TaReSi4 (#12), (100) facet, film thickness 7.9 Å; DFT-PBE; mean distance to the closest neighbouring atom 2.536 Å; height difference between the highest and lowest nuclei in the film 6.764 Å; shortest interatomic distance 2.487 Å
GaAlP2 (#160), neutral Ga vacancy, in-plane biaxial strain of +4.5%, (0001) orientation (pseudocubic {111}), 28-atom simulation cell, elemental phases as reference; DFT-PBEsol; E_form 4.6 eV
InAlCTe (#160); DFT-PBEsol; average volume per atom 22 Å³ per atom
D023 ZrAl3, (100) facet, film thickness 6.0 Å; PET-MAD-S 1.6 (machine-learned potential); specific surface energy 1.8 J/m^2
Mo2Se3S, nanosheet; rSCAN (remark: doubtful); E_vac − E_CBM 3.8 eV
Y4Ti3NiO12 (#2); r2SCAN+rVV10 (remark: not the ground state; doubtful: it includes the strain energy of another functional's geometry); mixing energy relative to YTiO3 and YNiO3 in the Pnma structure -94.20 meV per atom
Mg3CdZn4Se8 (#156); revPBE+D3(BJ); conduction-band effective mass 0.12 m_e
γ-GaSe (R3m), sheet, 3 layers; PBEsol+D3(BJ); cleavage energy E_cl 0.5 J/m^2
corundum-type In2O3, (0001) facet, film thickness 12.1 Å; HSE06@PBE; E_vac − E_VBM 7.5 eV; vs observed: In2O3 (Ia-3): ionisation energy = 8.15 eV
orthorhombic ZnSiN2 (#33), (010) facet, film thickness 9.4 Å; DFT-PBEsol; specific surface energy 2.2 J/m^2
RuAsN (#31); DFT-r2SCAN (remark: doubtful); mean density of states in a window of roughly ±0.2 eV centred on E_F 0.090 states/eV per atom
SiC (#194), neutral C vacancy, Si-rich limit, 48-atom supercell; PBE+D3(BJ) (remark: doubtful: it includes the strain energy of another functional's geometry); E_form 1.6 eV
Al3PAs2 (Imm2); DFT-PBE; a-axis length 4.001 Å; b 12.00 Å; unit-cell parameter c 5.652 Å
GaAl2PAs2 (#119), (100) facet, film thickness 6.0 Å; HSE06@PBE; theoretical band gap 0.9 eV
Ga3PAs2 (#156), (11-20) facet, film thickness 5.9 Å; SevenNet-l3i5 (machine-learned potential); specific surface energy 0.6 J/m^2
antifluorite Li2Se, (111) facet, film thickness 17.2 Å; DFT-PBEsol; mean distance to the closest neighbouring atom 2.569 Å; height difference between the highest and lowest nuclei in the film 15.21 Å; shortest interatomic distance 2.529 Å
HfZr2N3 (#164), Ta-on-Zr substitution, sublattice concentration 1/8; DFT-r2SCAN; substitution energy E_sub 2.0 eV
TiWAl6 (#123), neutral Ti vacancy, 32-atom simulation cell, with respect to the elemental phases; DFT (LDA) (remark: doubtful: it includes the strain energy of another functional's geometry); E_form 3.0 eV
BaSrCl4 (#123), neutral Cl self-interstitial, simulation box of 24 atoms; DFT-PBEsol; total spin moment per cell 1 μB; largest single-site spin moment (m_max) 0.355 μB
Si5C3Sn2 (#8); PET-OMat-S (machine-learned potential); bulk modulus B 90 GPa
ScAg2, (100) film, about 7 Å thick, with Hg for the outermost Ag; DFT-PBE; theoretical band gap 0.0 eV
PdNiGe2 (#31), (100) facet, film thickness 7.1 Å; DFT-PBEsol (remark: doubtful: it includes the strain energy of another functional's geometry); specific surface energy 1.4 J/m^2
Al3InP2AsSb (#25); PET-MAD-S 1.6+D3(BJ) (machine-learned potential); average volume per atom 24 Å³ per atom
Ga5P3As2 (R3m), (11-20) surface, 7.9 Å film; PBEsol+D3(BJ); E_vac − E_VBM 5.2 eV
HfZr3N4 (#65); PET-MAD-S 1.6 (machine-learned potential); average volume per atom 12 Å³ per atom
HfB2 (#164), neutral Hf vacancy, simulation box of 54 atoms; DFT-r2SCAN; mean density of states in a window of roughly ±0.4 eV centred on E_F 0.114 states/eV per atom
MoSSe (#12), nanosheet, 2-layer slab; rev-vdW-DF2; hole eff. mass (directional harmonic avg.) 1.208 m_e
portlandite CaH2O2, nanosheet, 1-layer; GLLB-SC; conduction-band effective mass 0.71 m_e
tetragonal LaOCl, (100) facet, film thickness 12.4 Å; HSE06+D3(BJ)-ATM; theoretical band gap 5.5 eV
Sr3Ca2O5 (#12), Sc-on-Sr substitution (site 2 of 2), sublattice concentration 1/9; DFT-PBE (remark: doubtful: it includes the strain energy of another functional's geometry); substitution energy E_sub 0.2 eV
Sn2GeSi5 (#38), neutral Sn vacancy (next to 4 Si), simulation box of 32 atoms; DFT-r2SCAN (remark: doubtful: the cell, or its vacuum, may be too small for this result); theoretical energy of the lowest unoccupied state relative to the highest occupied state 0.189 eV
Zr2Te3Se, nanosheet; DFT-HSE06; theoretical band gap 0.0 eV